First-principles data

Task: estimate the r2SCAN result for Na4Ba5W7O28 (sodium barium tungsten oxide) [P-4, no. 81].
Answer: density 5.80 g/cm³, energy above competing phases 27 meV/atom and cohesive energy 6.08 eV/atom

Task: estimate the r2SCAN+rVV10 result for BaNb3O6 (barium niobium oxide) [P-62m, no. 189].
Answer: density 5.72 g/cm³, energy above competing phases 39 meV/atom, cohesive energy 6.87 eV/atom and states at Fermi level 0.19 per eV per atom

Q: What does r2SCAN+rVV10 give for LiSrAs (lithium strontium arsenide) [P6_3/mmc, no. 194]?
A: The density is 4.00 g/cm³, the energy above competing phases is -68 meV/atom and the cohesive energy is 3.42 eV/atom.

Q: What does PBEsol give for CaNbO3(OH) [P21]?
A: The density is 4.13 g/cm³.

Experimentally, Na3BP2 (P21/c) has a density of 1.696 g/cm³ (monoclinic, single crystal, X-ray density).
Q: What does r2SCAN+rVV10 give for Na3BP2 [P21/c]?
A: The density is 1.76 g/cm³, the energy above competing phases is 22 meV/atom and the cohesive energy is 3.26 eV/atom.

As measured, UVO5 (Pbcm) has a density of 6.71 g/cm³ (single crystal, X-ray diffraction).
Q: What does r2SCAN+rVV10 give for UVO5 (uranium vanadium oxide) [Pbcm, no. 57]?
A: The density is 6.72 g/cm³, the cohesive energy is 6.63 eV/atom and the states at Fermi level is 0.29 per eV per atom.

Task: estimate the r2SCAN+rVV10 result for ReRhAs2Te2 [P2_12_12, no. 18].
Answer: density 9.54 g/cm³, energy above competing phases 40 meV/atom and cohesive energy 4.49 eV/atom

Q: What does r2SCAN give for SrNb2S4 [Imm2]?
A: The density is 4.48 g/cm³.

Task: estimate the r2SCAN+rVV10 result for LiY2Ru2I3 (lithium yttrium ruthenium iodide) [P2_1/m, no. 11].
Answer: density 5.54 g/cm³, cohesive energy 4.47 eV/atom and states at Fermi level 0.362 per eV per atom

Task: estimate the r2SCAN result for CuHfSiAs [P4/nmm, no. 129].
Answer: density 9.03 g/cm³, energy above competing phases 12 meV/atom, cohesive energy 5.04 eV/atom and states at Fermi level 0.15 per eV per atom

Task: estimate the r2SCAN result for Cu4Be3Al intermetallic [Im-3m, no. 229].
Answer: density 6.08 g/cm³, energy above competing phases 68 meV/atom, cohesive energy 3.93 eV/atom and states at Fermi level 0.21 per eV per atom

Task: estimate the r2SCAN+rVV10 result for TiB2O5 [C2, no. 5].
Answer: density 3.12 g/cm³ and cohesive energy 6.70 eV/atom

Q: What does optB86b-vdW give for CuPdTe3 (copper palladium telluride) [R3m, no. 160]?
A: The density is 7.35 g/cm³, the energy above competing phases is 43 meV/atom and the states at Fermi level is 0.42 per eV per atom.

Q: What does r2SCAN give for BaTaVO6 (barium tantalum vanadium oxide) [Pc, no. 7]?
A: The density is 6.52 g/cm³, the energy above competing phases is 51 meV/atom and the cohesive energy is 6.55 eV/atom.

Task: estimate the r2SCAN result for MgZnF4 (magnesium zinc fluoride) [P2_1/c, no. 14].
Answer: density 4.10 g/cm³, energy above competing phases 1 meV/atom and cohesive energy 4.33 eV/atom

Experiment gives AgGaS2 (I-42d) a density of 4.72 g/cm³ (chalcopyrite, X-ray).
Task: estimate the r2SCAN result for chalcopyrite AgGaS2 [I-42d].
Answer: density 4.66 g/cm³, energy above competing phases -71 meV/atom and cohesive energy 3.54 eV/atom